{"formula": "LiCu₂P", "sg": "Cmcm", "xc": "r²SCAN", "net magnetic moment [μB per atom]": 0.0}
{"formula": "NaAlSi₂O₆", "sg": "P-4", "xc": "r²SCAN", "net magnetic moment [μB per atom]": 0.0}
{"formula": "MnNiPbBi", "sg": "P3m1", "xc": "r²SCAN+rVV10", "net magnetic moment [μB per atom]": 0.0}
{"formula": "Li₃CoCr₃O₈", "sg": "R-3m", "xc": "r²SCAN+U", "remark": "the magnetic order is undecided", "net magnetic moment [μB per atom]": 0.0}